dried amorphous SiO2, with strained, exposed Si and 1.4 free OH per nm², reaction [C6H5N]H* + MoCl5 → [C6H5N]MoCl4* + HCl at a full inhibitor layer of aniline (bound by aniline → C6H6N* + H*; 1.4 per nm²), less one molecule per cell,, 1.45 nm² cell, gas at 10 Pa by transition-state theory on r2SCAN+rVV10 (remark: not checked against measurements; one patch of a glass that a learned potential made; the slab has a lower form; with estimated vibrations) => log10 of the net rate per site in s⁻¹ at 250 °C, ignoring competing reactions -10.2, log10 of the net rate per site in s⁻¹ at 400 °C, ignoring competing reactions -8.0, log10 of the net rate per site in s⁻¹ at 550 °C, ignoring competing reactions -6.6
gas-phase dissociative ionization e⁻ + Rh(MeCp)(C4H6) → Rh(C4H6) + MeCp⁺ + 2 e⁻, ligand: butadiene by ωB97M-V//ωB97X-D3(BJ) (remark: not checked against measurements; a ground state's spin is unsure) => 0 K thermochemical threshold energy 12.23 eV
reaction [Ni(H$_2$O)$_6$]²⁺ + H$_2$NSO$_3$⁻ ⇌ [Ni(H$_2$NSO$_3$)(H$_2$O)$_5$]⁺ + H$_2$O in aqueous solution, ligand, in any protonation state: sulfamate by PBE0-D3(BJ)/SMD//B3LYP-D4 with 12 explicit outer waters (remark: the same calculation in ωB97M-V/SMD missed its lab check; the method's mean absolute error on like measurements is 2.2 log units) => log K for binding at 25 °C 3.7
gas-phase dissociative ionization e⁻ + C5Me5H → C10H15⁺ (SMILES [CH2]C1=C(C)C(C)C(C)=C1C) + H + 2 e⁻, parent molecule: pentamethylcyclopentadiene by B2GP-PLYP-D3(BJ)//ωB97X-D3(BJ) (remark: this method's mean absolute error is over its lab check's limit) => 0 K thermochemical threshold energy 10.18 eV
a-In–Ga–Zn–O with cation ratio In:Ga:Zn = 3:1:1, O atom (bonded to 4 In; 3.07 Å from the defect) at interstitial H (charge +1; as a hydroxyl; nearest metals In at 2.5 Å, Zn at 2.6 Å, In at 2.8 Å, In at 2.8 Å and Zn at 2.8 Å) by LAK on r2SCAN geometries (remark: such values missed their lab check; a learned potential made the glass; includes a lasting rearrangement of the glass) => oxygen-17 quadrupolar coupling C_Q 3.24 MHz
clean Si(001)-2×1 with rebonded SB steps, reaction AsH2C(CH3)3(g) → AsHC(CH3)3* + H* (dissociative adsorption) at the two atoms of the upper terrace's last dimer (bare Si and bare Si), 4.73 nm² cell by HSE06-D3(BJ)//r2SCAN+rVV10 (remark: not checked against measurements; a bare dimer is flat rather than buckled in some state; a structure isn't fully relaxed; the steps were kept buckled, though a level form with spins is lower in some methods) => ΔE$_{rxn}$ from the separated reactants to the product -2.66 eV
4H-SiC (P6$_3$mc), tungsten interstitial ($\mathrm{W_{i}}$), lowest-energy configuration for each charge state by DD-r2SCAN (remark: not checked against measurements) => algebraically smallest eigenvalue of P$_{ij}$, the elastic dipole tensor, in the +2 charge state with E$_F$ at the valence-band edge (positive if the crystal expands) 17.7 eV, median eigenvalue of P$_{ij}$ for q = +2 and E$_F$ = E$_v$ (positive = lattice expansion) 25.5 eV, P$_1$ in the +2 charge state for E$_F$ = E$_v$ (elastic dipole principal values ordered P$_1$ ≥ P$_2$ ≥ P$_3$, positive for dilatation of the crystal) 25.8 eV
Cu$_2$O(100) model of the Cu native oxide, with 5.6 bridging OH sites per nm², MoO2Br2 adsorbed, surface cell area 1.43 nm² by rev-vdW-DF2//r2SCAN+rVV10 (remark: not checked against measurements; an electron probably moves on adsorption; its electronic state is in doubt) => molecular ΔE$_{ads}$ (negative for binding) -0.90 eV
iridium interstitial in hydrogenated SiCN glass, 39 at.% hydrogen, in the 0 charge state, mean over the most stable site of each cell by r²SCAN (remark: not checked against measurements; the glass is a bond-switching model) => dissolution energy relative to bulk Ir 1.82 eV, solution energy with a gas-phase Ir atom as reference -5.29 eV
Si$_2$H$_6$* → 2 SiH$_3$* on O-precovered Ru(0001) (5.9 O/nm²), supercell area of 1.02 nm² by harmonic transition-state theory on optB88-vdW//rev-vdW-DF2 (remark: the same calculation in rev-vdW-DF2 missed its lab check on clean surfaces' barriers) => log₁₀(k_−1/s⁻¹), reverse step, per site with θ = 1 for each reacting adsorbate, T = 300 °C 6.6, log10(reaction probability per collision from the gas) at 300 °C, site blocking by the layer ignored 0.0
gaseous Cu(O2CH)2⁻, singlet, rearranged, anion of: bis(formato)copper by ωB97X-D3(BJ) => minimum Cu-O distance 1.881 Å
single rhodium adatom on two pseudomorphic layers of Ir on Rh(111) by PBEsol (remark: the same calculation in r2SCAN+rVV10 missed its lab check on metal adatoms; the added element's arrangement is assumed) => E$_b$ of the adatom relative to the free atom (negative = bound) -5.316 eV
1L WS$_2$ covered by amorphous HfO$_2$, Hf atom (bonded to 6 O at 1.96 to 2.17 Å; 5.2 Å into the amorphous HfO2 from the interface) in a stack by PBEsol ΔSCF on HSE06+D3(BJ) geometries (remark: atoms' shifts narrowly missed their lab check; one small model of the interface; the frozen core made Hf's shifts 21% too large in test molecules) => Hf 4f CLS vs. mean BE inside a-HfO$_2$ -0.30 eV, initial-state Hf 4f CLS (vs. a-HfO$_2$ interior average) -0.35 eV, screening contribution to the Hf 4f binding energy shift relative to the average in the amorphous HfO$_2$ interior 0.05 eV
the gas-phase dissociative ionization e⁻ + ZrMeCl → ZrMe + Cl⁺ + 2 e⁻ by r2SCAN-D4//ωB97X-D3(BJ) (remark: not checked against measurements; a ground state's spin is unsure) => 0 K thermochemical threshold energy 18.36 eV
amorphous InGaZnO$_4$ with a low mass density of 5.24 g cm⁻³, Ga atom (neighbours O at 1.82, 1.82 and 1.87 Å; nearest metal Ga at 2.77 Å; 1.57 Å from the defect) with the most spin in its sphere at an O vacancy (charge +1; the missing O was bonded to 2 Ga and 1 Zn; nearest metals Ga at 1.6 Å, Ga at 1.8 Å, Zn at 2.0 Å, Zn at 3.1 Å and Ga at 3.7 Å) by r²SCAN (remark: a learned potential made the glass; this form is never the stable one in HSE06) => atomic s spin population ρ$_s$ in the PAW sphere 0.046 electrons, p contribution to the atom's net spin in its projector augmented-wave (PAW) sphere 0.087 electrons, atomic d spin population ρ$_d$ within the PAW radius 0.018 electrons
a-SiO$_2$ with one OH per six Si and one extra In atom, ensemble mean over amorphous models, lowest-energy site in each by DD-PBE0 on r2SCAN geometries (remark: not checked against measurements; the glass is a bond-switching model) => (+3/+1) charge transition level above the VBM 3.11 eV, (+1/0) charge transition level above the VBM 7.94 eV
gas-phase dissociative electron attachment e⁻ + SiMe(vinyl) → SiMe⁻ + C2H3 by CCSD(T)//ωB97X-D3(BJ) (remark: not checked against measurements) => 0 K thermochemical threshold energy 2.80 eV
pristine RuAl (110) facet, surface Ru atom (bonded to 6 Al and 4 Ru, and to F of the adsorbate; level with the adsorbate-free surface's top heavy atom; one of 2 alike) beside reacted SF6 (split into F3S (on Ru), 2 × F (on Al and Ru) and F (on Al)), areal coverage of 1.00 per square nanometer by RPBE ΔSCF on r2SCAN+rVV10 geometries (remark: its lab check passed, but had no case like this; other products may be lower) => Ru 3d5/2 CLS relative to the substrate component -0.11 eV
β-Ga2O3 (C2/m), interstitial Cu, in the lowest form on its migration path by r²SCAN (remark: a rival form or path lies close; not checked against measurements) => V$_{rel}$ (q = +2, E$_F$ = VBM) 12.8 Å³, relaxation volume ΔV$_{rel}$ of the +2 charge state, Fermi energy at the conduction band edge 27.2 Å³
the aqueous cleavage of the Al-O bond of Al(OH)2(H2O)-OSi(OH)3 (a cluster model of a silicate of Al) by HF2⁻, 3 further explicit waters, etchant at 1 mol/L, a path on which the metal first binds the new group by ωB97M-V/SMD//B3LYP-D4 (remark: this method missed its lab check; the metal has fewer neighbors than in many solids, so may react far more easily than its film; the metal may hold too few waters; ωB97M-V's barriers on metals are below measured ones; forms with a further bridge, which can be much lower, were left out) => activation free energy at 25 °C (largest rise from the reactants or any earlier minimum) 59.6 kJ mol⁻¹, base-10 logarithm of the per-bond Eyring rate in s⁻¹ at 25 °C and an etchant concentration of 1 mol L⁻¹ 2.3
amorphous Al2SiO5, reaction Al-O + H2O → Al-OH + H-O of one molecule with one Al-O bond, at one 1.8 Å bond picked as typical, with the attacked Al bonded to 4 O, and the leaving O to 3 Al at angles of 123° and 127° to the bond by r2SCAN+rVV10 (remark: a learned potential made the glass; the attacked bond doesn't fully break) => theoretical HOMO–LUMO gap of the transition-state cell at Γ 4.54 eV, theoretical zone-centre energy gap of the cell at the product geometry 4.51 eV
amorphous Si3N4 with 4.3 NH2 and 4.3 NH per nm², reaction N-H* + APTES → N-Si(OEt)2(C3H8N)* + EtOH (APTES = (3-aminopropyl)triethoxysilane), 1.16 nm² cell by rev-vdW-DF2//r2SCAN+rVV10 (remark: not checked against measurements; its edge-sharing tetrahedra may be unusually reactive; one patch of a glass that a learned potential made; the slab has a lower form) => ΔE$_r$ for forming the adsorbed products from the non-interacting reactants -0.45 eV, reaction energy from the separated reactants to the separated products 0.15 eV, ΔE$_{rxn}$ (separated reactants → separated products, surface annealed) -0.11 eV, energy cost of desorbing the volatile by-product 0.60 eV
supported Mo_5 cluster on bare β-phase Mo$_2$N(001), lowest-energy geometry found, no chemical reaction with the support by RPBE (remark: the same calculation in r2SCAN+rVV10 missed its lab check; rests on an intact structure that is metastable against reacting with the surface) => fragmentation energy into adsorbed clusters of 3 and 2 atoms 1.92 eV
the aqueous conversion of [Co(NO3)(H2O)5]²⁺ (octahedral, singlet, ligand bound by 1 O) to [Co(NO3)(H2O)5]²⁺ (pentagonal bipyramidal, quintet, ligand bound by 2 O), ligand, in any protonation state: nitrate by LC-ωPBE-D3(BJ)/SMD//B3LYP-D4 with no outer waters (remark: not checked against measurements) => standard free energy change ΔG° at 25 °C 45.4 kJ mol⁻¹
vapor-phase elimination of atomic F from RuOF$_4$ to give RuOF$_3$ by B2GP-PLYP-D3(BJ)//ωB97X-D3(BJ) (remark: not checked against measurements) => dissociation energy at 0 K 3.12 eV
a-In–Ga–Zn–O with cation ratio In:Ga:Zn = 2:2:1, Zn atom (bonded to 4 O; 3.08 Å from the defect) at interstitial H (charge +1; as a hydroxyl; nearest metals Zn at 2.3 Å, Zn at 2.5 Å, In at 2.7 Å, Ga at 2.9 Å and Ga at 3.0 Å) by r²SCAN (remark: such values missed their lab check; a learned potential made the glass; includes a lasting rearrangement of the glass) => electric quadrupole interaction constant C_Q(⁶⁷Zn) -20.6 MHz, quadrupolar asymmetry parameter η$_Q$ 0.26
gas-phase reaction W(C6H6)(CO)3 → W(CO)3 + C6H6 by a collision-limit estimate on ωB97M-V//PBE0-D3(BJ) (remark: not checked against measurements) => log10 of the upper limit to the high-pressure-limit rate constant (s⁻¹) at 200 °C -17.9, log10 of the upper limit to the high-pressure-limit rate constant (s⁻¹) at 300 °C -11.5, log10 of the upper limit to the high-pressure-limit rate constant (s⁻¹) at 400 °C -7.0
InP (P6$_3$mc), (0001) I3 (T2) stacking fault by r²SCAN (remark: not checked against measurements) => fault energy per unit area -22.5 mJ/m², unrelaxed fault energy -22.0 mJ/m²
dissociation of adsorbed MoO$_2$Cl$_2$ into adsorbed MoOCl$_2$ and O on H-precovered Mo(110) (5.3 H atoms per nm²), supercell area of 1.12 nm² by optB88-vdW//rev-vdW-DF2 (remark: the same calculation in rev-vdW-DF2 missed its lab check on clean surfaces' barriers; it may split as it lands) => transition-state energy relative to the adsorbed reactant 0.30 eV
Al$_3$Sc (Pm$\bar{3}$m), vacancy-mediated cobalt diffusion, Al-substitutional, in a pair with V_Al, rich limits at Δμ$_i$ = 0 or zero vacancy formation energy, whichever is reached first, without other compounds by PBEsol on r2SCAN geometries (remark: the same calculation in r2SCAN missed its lab check; diffusion in real samples may be far faster) => Al-rich activation energy for diffusion via equilibrium vacancies 3.15 eV, Sc-rich activation energy for diffusion via equilibrium vacancies 2.52 eV
P42/nmc-phase ZrO$_2$ whose cation sites are 3.12% Mg and whose O sites are 1.56% vacant, the vacancies compensating the dopant, polar-phase (111) in-plane lattice, ε$_∥$ = -1%, this phase in its lowest-energy epitaxial orientation, single quasirandom Zr$_{31}$MgO$_{63}$ supercell by r2SCAN+rVV10 => mean Z* of Mg 2.32 e, mean Z* of Zr 5.41 e, mean Z* of O -2.70 e
gas-phase electron-impact dissociative ionization e + TiFCl → TiCl⁺ + F + 2e by ωB97M-V//ωB97X-D3(BJ) (remark: not checked against measurements) => 0 K thermochemical threshold energy 13.29 eV